{"compound": "a stack of MoS2, WS2 and WS2 (bottom to top) in AbA CaC AbA stacking", "system": "sites lettered from the bottom, anions in capitals, strained to a common lattice", "method": "r2SCAN+rVV10", "remark": "not checked against measurements", "interlayer spacing between layers 1 and 2 from the bottom (nearest atomic planes) [angstrom]": 3.114, "interlayer spacing between layers 2 and 3 from the bottom (nearest atomic planes) [angstrom]": 3.132}
{"compound": "4-monolayer WS2 film in the AbA/BcB/CaC/AbA configuration", "system": "stacking sequence read from the bottom up, capital letters denote anions", "method": "rev-vdW-DF2", "remark": "not checked against measurements", "interlayer spacing between layers 1 and 2 from the bottom (nearest atomic planes) [angstrom]": 3.051, "interlayer spacing between layers 2 and 3 from the bottom (nearest atomic planes) [angstrom]": 3.050, "interlayer spacing between layers 3 and 4 from the bottom (nearest atomic planes) [angstrom]": 3.051}